Simulation summary

Q: What does r2SCAN+rVV10 give for hafnium(0001) in contact with hafnium oxide (001) (tetragonal zirconia structure)?
A: The spacing is 1.45 Å.

Task: estimate the r2SCAN+rVV10 result for Au(111) on BaO-ended BaZrO3(001) (cubic perovskite structure).
Answer: spacing 2.97 Å

Q: What does r2SCAN+rVV10 give for iron(110) in contact with magnesium oxide (001) (rock salt structure)?
A: The spacing is 2.49 Å.

Q: What does r2SCAN+rVV10 give for Mo(110) on BaWO4(101) (scheelite structure)?
A: The spacing is 2.32 Å.

Q: What does r2SCAN+rVV10 give for AgMg(110) in contact with lanthanum oxide (0001) (A-type sesquioxide structure)?
A: The spacing is 2.19 Å.

Q: What does r2SCAN+rVV10 give for W(110) on Sr-ended SrHfO3(010) (orthorhombic perovskite structure)?
A: The spacing is 2.37 Å.

Q: What does r2SCAN+rVV10 give for copper(001) in contact with zinc oxide (11−20) (wurtzite structure)?
A: The spacing is 1.91 Å.

Q: What does r2SCAN+rVV10 give for chromium(110) in contact with calcium tungstate (112) (scheelite structure)?
A: The spacing is 1.29 Å.

Task: estimate the r2SCAN+rVV10 result for rhodium(001) in contact with zinc gallate (001) (spinel structure).
Answer: spacing 1.82 Å

Task: estimate the r2SCAN+rVV10 result for molybdenum(110) in contact with barium oxide (110) (rock salt structure).
Answer: spacing 2.30 Å

Q: What does r2SCAN+rVV10 give for Ta(110) on Al2O3(01−12) (corundum structure)?
A: The spacing is 2.05 Å.

Task: estimate the r2SCAN+rVV10 result for nickel(001) in contact with sodium fluoride (001) (rock salt structure).
Answer: spacing 2.32 Å

Task: estimate the r2SCAN+rVV10 result for titanium aluminide (101) in contact with alumina(0001) (corundum structure).
Answer: spacing 2.12 Å

Q: What does r2SCAN+rVV10 give for platinum(111) in contact with zirconia(001) (baddeleyite structure)?
A: The spacing is 1.71 Å.

Task: estimate the r2SCAN+rVV10 result for rhodium(001) in contact with indium oxide (110) (bixbyite structure).
Answer: spacing 1.57 Å

Task: estimate the r2SCAN+rVV10 result for gold(111) in contact with lanthanum aluminate (11−20) (rhombohedral perovskite structure).
Answer: spacing 2.24 Å